{"compound": "F/Si(100)-(2×1) (two F per dimer, one on each atom)", "system": "one impact of a neutral 35 eV Ar atom, incident along the normal, on a line that passes 1.31 Å from Si 2.5 Å below the top and 0.63 Å from Si 3.9 Å below the top, slab at 0 K, depths below the host's highest atom, negative above it", "method": "r2SCAN molecular dynamics", "remark": "one trajectory, not a mean", "distance from the projectile to its nearest atom (at 570.8 fs) [Å]": 2.59}
{"compound": "bare W(100)", "system": "one impact of a neutral 8 eV He atom, incident along the normal, on a line that passes 1.18 Å from W at the top and 1.37 Å from W 1.5 Å below the top, slab at 0 K, depths below the host's highest atom, negative above it", "method": "r2SCAN molecular dynamics", "remark": "one trajectory, not a mean", "distance from the projectile to its nearest atom (at 0.7 fs) [Å]": 3.48, "distance from the projectile to its nearest atom (at 4 fs) [Å]": 2.88, "distance from the projectile to its nearest atom (at 7.3 fs) [Å]": 2.30, "distance from the projectile to its nearest atom (at 10.8 fs) [Å]": 1.78, "distance from the projectile to its nearest atom (at 14.6 fs) [Å]": 1.44, "distance from the projectile to its nearest atom (at 19.1 fs) [Å]": 1.73}
{"compound": "bare m-HfO2(-111) surface", "system": "one impact of a neutral 25 eV Ar atom, incident along the normal, aimed at a point 0.1 Å from the middle of the widest gap between the top atoms, on a line that passes 0.30 Å from O 2.0 Å below the top and 1.78 Å from Hf 1.5 Å below the top, slab at 0 K, depths below the host's highest atom, negative above it", "method": "r2SCAN molecular dynamics", "remark": "one trajectory, not a mean", "distance from the projectile to its nearest atom (at 1.2 fs) [Å]": 3.46, "distance from the projectile to its nearest atom (at 7.1 fs) [Å]": 3.01, "distance from the projectile to its nearest atom (at 13 fs) [Å]": 2.65, "distance from the projectile to its nearest atom (at 19 fs) [Å]": 2.42, "distance from the projectile to its nearest atom (at 25.4 fs) [Å]": 2.01, "distance from the projectile to its nearest atom (at 33.2 fs) [Å]": 1.69}
{"compound": "pristine Pt(111)", "system": "one impact of a neutral 14.3 eV Xe atom, polar angle of incidence 45°, impact parameters of 1.61 Å and 1.20 Å with respect to two first-layer Pt atoms, surface temperature 0 K, depth counted downward from the top host atom", "method": "r2SCAN molecular dynamics", "remark": "one trajectory, not a mean", "distance from the projectile to its nearest atom (at 90.1 fs) [Å]": 2.34, "distance from the projectile to its nearest atom (at 104.3 fs) [Å]": 2.18, "distance from the projectile to its nearest atom (at 128.4 fs) [Å]": 2.46, "distance from the projectile to its nearest atom (at 186 fs) [Å]": 2.98, "distance from the projectile to its nearest atom (at 242.2 fs) [Å]": 4.28, "distance from the projectile to its nearest atom (at 279.9 fs) [Å]": 4.81}
{"compound": "Si0.5Ge0.5(100)-(2×1), with one Cl on each dimer atom", "system": "one impact of a neutral 25 eV Ar atom, incident along the normal, on a line that passes 0.53 Å from Cl 2.0 Å above the top and 1.22 Å from Ge at the top, slab at 0 K, depths below the host's highest atom, negative above it", "method": "r2SCAN molecular dynamics", "remark": "one trajectory, not a mean", "distance from the projectile to its nearest atom (at 1.2 fs) [Å]": 3.66, "distance from the projectile to its nearest atom (at 7.1 fs) [Å]": 3.02, "distance from the projectile to its nearest atom (at 13 fs) [Å]": 2.39, "distance from the projectile to its nearest atom (at 19.3 fs) [Å]": 1.82, "distance from the projectile to its nearest atom (at 25.7 fs) [Å]": 1.61, "distance from the projectile to its nearest atom (at 29.6 fs) [Å]": 1.77}
{"compound": "(0001) surface of graphite", "system": "one impact of a neutral 14 eV Ar atom, polar angle of incidence 60°, impact parameters of 1.74 Å and 1.03 Å with respect to two first-layer C atoms, surface temperature 0 K, depth counted downward from the top host atom", "method": "r2SCAN molecular dynamics", "remark": "one trajectory, not a mean", "distance from the projectile to its nearest atom (at 1.3 fs) [Å]": 3.48, "distance from the projectile to its nearest atom (at 9.2 fs) [Å]": 3.27, "distance from the projectile to its nearest atom (at 17.1 fs) [Å]": 3.04, "distance from the projectile to its nearest atom (at 25.1 fs) [Å]": 2.61, "distance from the projectile to its nearest atom (at 33.3 fs) [Å]": 2.27, "distance from the projectile to its nearest atom (at 41.9 fs) [Å]": 2.26}
{"compound": "amorphous SiO2 (1.4 free OH nm⁻²)", "system": "one impact of a neutral 5 eV H atom, 0° off-normal, 0 K slab, initial line of flight 0.34 Å from O (z = 0.6 Å) and 1.46 Å from Si (z = 1.2 Å), depth z positive into the slab from the outermost host atom", "method": "r2SCAN molecular dynamics", "remark": "one trajectory, not a mean; a learned potential made the glass", "distance from the projectile to its nearest atom (at 12.4 fs) [Å]": 1.69, "distance from the projectile to its nearest atom (at 14.7 fs) [Å]": 2.36, "distance from the projectile to its nearest atom (at 17 fs) [Å]": 2.85, "distance from the projectile to its nearest atom (at 19.3 fs) [Å]": 3.13}